Simulation summary

Crystal; Symmetry; Method; Formation energy [eV per atom]; measured
mercury tungsten oxide (Hg2WO4); C2/c, #15; HSE06 hybrid DFT; -1.4; Hg2WO4 (phase not stated): formation enthalpy -958 kJ/mol (298 K)
strontium lanthanum iron oxide (Sr2LaFe2O7); I4/mmm, #139; r²SCAN+U; -2.6; -